Calculated properties

Within DD-PBE0 on HSE06 geometries, Al in an interstitial position ($\mathrm{Al_{i}}$) in Si (charge +2, spin 1/2, about Td symmetry, nucleus: Si with 4 Si at 2.35 to 2.36 Å, 4.73 Å from the atom with the most spin, mean of 4 alike) is found to have a ∫(ρ↑ − ρ↓) dV over the atom's Voronoi cell of 0.001 electrons.